According to r2SCAN, B$_{4}$GeHf$_{3}$ [R-3m, #166] has a density of 11.15 g/cm³, a cohesive energy of 6.84 eV/atom and a states at Fermi level of 0.215 per eV per atom.